Calculated properties

trigonal Pt2Al3 (P-3m1), unsupported (10-10) film with a thickness of 0.8 nm, made, 7 atomic layers, Al-terminated on both sides, T = 300 K, transport along [0001] by RPBE on rescaled r2SCAN geometries (remark: not checked against measurements) => ballistic conductance per width (Fermi level shifted by -0.2 eV) 2.48 G₀/nm, ballistic conductance per width (Fermi level shifted by -0.1 eV) 2.38 G₀/nm, ballistic conductance per width (Fermi level shifted by +0.1 eV) 2.56 G₀/nm, ballistic conductance per width (Fermi level shifted by +0.2 eV) 2.88 G₀/nm
β-Si3N4(0001) with 6.0 NH2 and 6.0 NH per nm², band of the N-H stretch of hydrogen-bonded NH bonded to two Si (the higher in wavenumber of 2 such; one mode per cell) at the reacting site after the step N-H* + SiCl4 → N-SiCl3* + HCl, 1.5 nm² cell by rev-vdW-DF2 (remark: such values missed their lab check in r2SCAN+rVV10; the product may have lower forms) => harmonic wavenumber 3148 cm-1
SiO2(101) (α-cristobalite, 4.9 single silanols/nm²), gain peak (mostly the O-H stretch of weakly hydrogen-bonded OH bonded to Si) in the infrared difference spectrum (after less before, reacting groups only, field normal to the surface, 20 cm-1 line width) of the step O-SiMe3* + SiH2Cl2 → O-SiH2Cl* + SiMe3Cl (earlier: SiMe3(NMe2) binds at O-H and loses NMe2 as HNMe2), 1.6 nm² surface cell by r2SCAN+rVV10 (remark: not checked against measurements; the product may have lower forms) => infrared intensity gained (per cell, as that of one line of the same height) 83 km/mol
reaction SiCl4* → SiCl3* + Cl* on Si-terminated PtSi(011) (axes b < a < c) precovered with 5.1 F per nm², supercell area of 1.58 nm² by harmonic transition-state theory on optB88-vdW//rev-vdW-DF2 (remark: the same calculation in rev-vdW-DF2 missed its lab check on clean surfaces' barriers; the surface itself rearranges; the layer rearranges into a higher form than its reference, and a lower one may exist; may be too fast, as any rise to the separated fragments isn't counted) => log10 of the forward rate constant in s⁻¹ (200 °C) -7.7, log10 of the forward rate constant in s⁻¹ (300 °C) -4.2, log10 of the forward rate constant in s⁻¹ (400 °C) -1.8, log10 of the reaction probability per collision from the gas (300 °C, if the layer doesn't block it) -15.9
bixbyite In2O3, complex of substitutional zinc on the indium site and substitutional hafnium on the indium site, charge +1, spin 1/2, on the In site with 6 O at a mean 2.19 Å and the In site with 6 O at a mean 2.19 Å, about C1 symmetry, nucleus: Zn with 6 O at 2.06 to 2.31 Å, part of the defect, 2.08 Å from the atom with the most spin by PBEsol on HSE06 geometries (remark: a lower, rearranged state exists; the isotropic part lacks core polarization) => isotropic ⁶⁷Zn hyperfine coupling a -34.2 MHz, axial ⁶⁷Zn hyperfine coupling b (A∥ = a + 2b) -7.52 MHz
amorphous indium-gallium oxide (1:5 In:Ga), O atom (neighbours Ga at 1.90 Å (which has 4 O), Ga at 1.93 Å (4 O), Ga at 1.98 Å (4 O); 3.88 Å from the defect) at an O vacancy (charge +2; the missing O was bonded to 3 Ga; nearest metals Ga at 2.0 Å, Ga at 2.1 Å, Ga at 2.5 Å, In at 3.0 Å and Ga at 3.3 Å) by LAK with a full core hole on r2SCAN geometries (remark: such values missed their lab check; a learned potential made the glass) => shift of the onset of the O K-edge absorption (relative to the same atom without the defect) 0.14 eV, shift of the centroid of the O K-edge absorption (relative to the same atom without the defect) -0.17 eV
amorphous InGaZnO_x (In/Ga/Zn molar ratio 4/1/1), Zn atom (bonded to 5 O; 2.45 Å from the defect) at interstitial H (charge -1; as a hydroxyl; nearest metals Zn at 2.5 Å, In at 2.5 Å, In at 2.7 Å, In at 2.8 Å and In at 3.0 Å) by HSE06 on r2SCAN geometries (remark: such values missed their lab check; a learned potential made the glass; metals trap two of the electrons, and in HSE06 such forms are almost never as stable as charge +1; includes a lasting rearrangement of the glass) => quadrupole coupling C_Q of ⁶⁷Zn 18.2 MHz
bare Ge(100) in the p(2×2) buckled-dimer reconstruction, C atom (bonded to 3 C) of intact adsorbed Pt(MeCp)Me3, adsorbate coverage of 0.78 per nm² by PBEsol ΔSCF on r2SCAN+rVV10 geometries (remark: not checked against measurements; partly dissociated, with a bond stretched by over 18%; at best metastable, as a reacted form is lower; less sure, as electrons probably drifted into a level that the hole pulls down) => core-level C 1s binding-energy shift (relative to C bonded to 3 C and Pt in gaseous Pt(MeCp)Me3) -1.38 eV
atomic N on the Mo/Si-terminated tetragonal MoSi2(110) surface, least tightly bound of 3 adsorbed N per cell (5.6 per nm²), on its energetically most favorable site, with the others kept on the surface by rev-vdW-DF2 => largest displacement of a host atom (in the cell, from all its N atoms together) 1.04 Å, strain energy of the host lattice (in the cell, from all its N atoms together) 1.65 eV
shorted MIM capacitor with a wurtzite AlN(0001) dielectric and Cr(111) electrodes, 8 cation layers, mismatch taken up by straining the bcc Cr, abrupt interfaces, no domain walls by RPBE on r2SCAN+rVV10 geometries (remark: not checked against measurements; an electrode reconstructed) => out-of-plane electric field in the film (negative if it opposes the polarization) 2.3 MV/cm
Gd:HfO2 in the antipolar Pbca phase, 12.5 cation% Gd, with compensating V_O on 3.12% of O sites, in-plane lattice fixed to the polar phase's (001) plane at -2% biaxial strain, most stable orientation of this phase, one Hf28Gd4O62 special quasirandom structure by HSE06 on r2SCAN+rVV10 geometries (remark: not checked against measurements; 4f levels left out) => calculated band gap (counting any defect levels) 5.45 eV
monoclinic ZrO2 (P21/c), Cl on O's site next to interstitial H, charge +1, spin 1/2, on the O site with 3 Zr at a mean 2.09 Å, about C1 symmetry, nucleus: Zr with 7 O at 2.05 to 2.29 Å, 3.17 Å from the atom with the most spin by HSE06 (remark: hardly checked against measurements for such a metal; this charge is never the stable one; the orbital term is left out, and may be large; the isotropic part lacks core polarization) => axial ⁹¹Zr hyperfine coupling b (A∥ = a + 2b) -4.86 MHz
Al diffusion along the coincidence interface of Cu(111) with Al-terminated wurtzite AlN(0001), commensurate 13:9 interface supercell, rotated 13.9°, AlN strained -2.2%/-2.2% by PBEsol (remark: the same calculation in r2SCAN missed its lab check; an idealized interface) => activation energy including any defect formation (along [-101]) 1.86 eV, activation energy including any defect formation (along [1-21]) 1.86 eV, activation energy in the easiest direction minus the bulk's -0.13 eV, activation energy in the easiest direction minus the bulk's, plus the segregation energy -0.12 eV
ordered inverse spinel Zn2SnO4 (P4122), substitutional sodium on the zinc site, lattice site of multiplicity 4 and Wyckoff letter a, bonded to 6 O, bond lengths averaging 2.12 Å by r2SCAN => Bader charge of the Na atom (defect charge -1) 0.85 e
Ga dangling bond with two Sb and one O back-bond near the Al2O3/Ga-terminated GaSb(001) interface, 0.2 Å into the GaSb from interface 1, the upper cation-terminated (001) face of GaSb against Al2O3, total charge 0, reaction: Ga• + H2O → Ga-OH + H by r2SCAN (remark: one path at one site in one model; the released atom ends up bonded, not free; the reactants have a lower arrangement; the products have a lower arrangement; not checked against measurements) => reaction energy (final less initial state) -0.44 eV
a free-standing (101) film of 8 cation layers cut from polar orthorhombic (Pca21) HfO2, polar axis c, at -1.5% biaxial strain, with 1 × (OH⁻ added on the positive face and H⁺ added on the negative face) per 35 Å² cell by r2SCAN+rVV10 (remark: not checked against measurements; the bare film is only metastable) => energy change from the bare film (per pair of charges put on the faces, taking up H2O, negative if favorable) -4.053 eV
GaP(001)-2×2:H, reaction Ga(C2H5)3(g) + H* → Ga(C2H5)2* + C2H6(g) (exchange with a surface group; the molecule's C atom bonds to the surface group's H atom, and the rest of the molecule stays on the surface) at a surface P atom, one H adsorbed on each dimer, 1.18 nm² slab cell by RPBE//r2SCAN+rVV10 (remark: not checked against measurements; includes a rearrangement after desorption) => desorption energy of the gaseous product -0.68 eV
h-BN, boron vacancy, total magnetization (μB): 1 for q = -2, 0 for q = -3, metastable minimum for q = -3 by HISS (remark: an unsure charge correction; such values missed their lab check) => vertical emission energy if radiative (electron capture at charge -2) 0.33 eV, vertical photoionization energy (electron release from charge -3) 1.53 eV, vertical emission energy if radiative (hole capture at charge -3) 4.73 eV, vertical photoionization energy (hole release from charge -2) 5.93 eV
clean (111)-oriented Cu2O surface, Al atom (in C4H10AlO; bonded to O and C, and to 2 O of the surface) of reacted AlMe2(OiPr) (split into C4H10AlO (on Cu and O) and CH3 (on O)), adsorbate coverage of 0.81 per nm² by HSE06 ΔSCF on r2SCAN+rVV10 geometries (remark: its lab check passed, but had no case like this; another termination may be more stable; the surface is metastable, as it has a lower form; includes a rearrangement of the slab; its calibration, in a metal, may not carry over; other products may be lower) => core-level Al 2p3/2 binding energy (from the vacuum level of the adsorbate-free surface, calibrated to one measured line) 78.42 eV
an extra Ag atom in amorphous W50Si20N30, relaxed from the largest voids, mean over sites by r2SCAN (remark: a learned potential made the glass) => Bader charge of Ag (at rest) -0.24 e, Bader volume of Ag (at rest) 16.3 Å³, magnetic moment of Ag (at rest) 0 μB, distance from Ag to its nearest atom (at rest) 2.44 Å
coherently strained Al0.25Ga0.75N on GaN(0001), interstitial H (charge +1; 2.3 Å into the Al0.25Ga0.75N from the interface at the N face (000-1) of GaN; nearest its centre are H at 0.0 Å, N at 1.0 Å and Ga at 1.9 Å) in a stack by PBEsol on HSE06 geometries (remark: atoms' shifts narrowly missed their lab check; one small model of the interface; the alloy is an ordered stand-in) => initial-state N 1s binding-energy shift caused by the defect (mean over 2 atoms 3.2 Å from the defect's centre) 0.31 eV, initial-state N 1s binding-energy shift caused by the defect (mean over 2 atoms 3.3 Å from the defect's centre) 0.32 eV, initial-state Ga 2p binding-energy shift caused by the defect (mean over 2 atoms 3.3 Å from the defect's centre) 0.34 eV, initial-state N 1s binding-energy shift caused by the defect (mean over 2 atoms 3.4 Å from the defect's centre) 0.33 eV
elementary step NiCl2* → NiCl* + Cl* on the Si-terminated (111) surface of NiSi2 at a preadsorbed Si coverage of 15.6 nm⁻², supercell area of 1.15 nm² by harmonic transition-state theory on RPBE//rev-vdW-DF2 (remark: an adsorbed state may be short-lived) => log10 of the backward rate constant in s⁻¹ (300 °C, per site at unit coverages) 8.6
interstitial H near the Si(111)/SiO2 interface, 3.4 Å from interface 1 in a-SiO2, bonded to 1 O for q = +1 and to 1 Si for q = -1 by HSE06 (remark: one site in one model; includes a wider rearrangement of the stack; its rebonding leaves an atom further out short of a bond; this method missed its lab check; includes rebonding) => mass-weighted displacement ΔQ between the charge states (+1/-1) 15.5 amu^½ Å
hydroxylated anatase TiO2(001) (4.7 terminal OH nm⁻²), reaction OH* + CF3COOH → O2CCF3* + H2O (surface group's replacement), 1.28 nm² supercell by RPBE//r2SCAN+rVV10 (remark: not checked against measurements; a higher saddle may lie on the way; the saddle covers only a later part of the step; the saddle covers only part of the step) => reverse barrier (from the adsorbed products) -0.11 eV
the gas-phase ion-pair formation e⁻ + Nb(tBu)Cl4 → NbCl4⁻ + tBu⁺ + e⁻ by ωB97M-V//ωB97X-D3(BJ) (remark: not checked against measurements) => thermochemical threshold energy at 0 K 5.04 eV
GaAs, complex of an arsenic vacancy and substitutional zinc on the gallium site, total magnetization (μB): 0 for q = 0, 1 for q = -1, metastable minimum for q = 0 by r2SCAN + one-dimensional multiphonon theory with HSE06 coupling (remark: one charge is never the lowest (negative U); such values missed their lab check badly, and real capture can be far faster) => direct multiphonon capture cross-section at 300 K (electron capture at charge 0) 2.4e-16 cm²
amorphous indium-gallium oxide (1:1 In:Ga), O atom (bonded to 2 In and 1 Ga; to 4 In without the defect; 3.33 Å from the defect) at interstitial H (charge -1; as a hydroxyl; nearest metals Ga at 2.4 Å, In at 2.5 Å, In at 2.6 Å, Ga at 2.6 Å and Ga at 2.8 Å) by r2SCAN (remark: not checked against measurements; a learned potential made the glass; it may ionize in a larger cell; metals trap two of the electrons, and in HSE06 such forms are almost never as stable as charge +1; includes a lasting rearrangement of the glass; without the cell's charged background, about 0.2 eV higher per unit of positive charge; with the core hole its sign may differ) => initial-state O 1s binding-energy shift (relative to its element's mean in the defect-free film) -0.37 eV, initial-state O 1s binding-energy shift (relative to the same atom without the defect) -0.54 eV
scandium- and molybdenum-codoped HfO2, space group Pbcn (No. 60), cation-site fractions 12.5% Sc and 6.25% Mo, zero external stress, random alloy modelled by one Hf26Sc4Mo2O64 SQS by LDA (remark: not checked against measurements) => shortest edge of the pseudocubic cell 4.857 Å, middle edge of the pseudocubic cell 5.134 Å, longest edge of the pseudocubic cell 5.644 Å
c-BN:Ge (F-43m) with Ge_B on 3.12% of B sites, 2.7×10²¹ cm⁻³, non-SOC calculation, ordered array of neutral impurities, host at its undoped r2SCAN lattice constants by LAK on r2SCAN geometries (remark: the same calculation in HSE06 missed its lab check) => optical effective mass (undoped host with as many electrons in rigid bands) 0.450 m_e, unscreened plasma energy (undoped host with as many electrons in rigid bands) 2.85 eV
uncovered (111) face of aluminum, C atom (bonded to 3 H and Al; one of 2 alike) of intact adsorbed AlMe2(OiPr), adsorbate coverage of 0.91 per nm² by PBEsol ΔSCF on r2SCAN+rVV10 geometries (remark: not checked against measurements) => core-level C 1s binding-energy shift (relative to C bonded to 3 H and Al in gaseous AlMe2(OiPr), after adding the adsorbate-free surface's work function) -1.99 eV
isolated Ni(ads) at step B (triangular microfacet) of Rh(111) by RPBE (remark: the same calculation in r2SCAN+rVV10 missed its lab check on barriers) => hopping barrier on the upper terrace 0.158 eV, hopping barrier along the step's foot 0.460 eV, barrier for descending the step by a hop, from its upper edge 0.481 eV, Ehrlich-Schwoebel barrier by a hop (descent saddle less terrace saddle) 0.342 eV, barrier for descending the step by exchange, from its upper edge 0.480 eV, Ehrlich-Schwoebel barrier by exchange (descent saddle less terrace saddle) 0.341 eV
first reaction intermediate formed when H3PO4 breaks the Si-N bond of SiF3-NHSi(CH3)3 (a model cluster for SiCN) in water, 3 further explicit waters, etchant at 1 mol/L, associative path; at this point: adduct by ωB97M-V/SMD//B3LYP-D4 => Si-N Wiberg bond order (bond to the leaving group) 0.83, intrinsic atomic orbital charge on the central Si 1.96 e, intrinsic atomic orbital charge on the leaving N -1.18 e, Si-O Wiberg bond order (new bond) 0.45